First-principles data

## GaAl3BP5 in R3m, +2% biaxial strain in the (0001) plane, other dimensions held
DD-PBE0 results
calculated lowest direct bandgap: 1.448 eV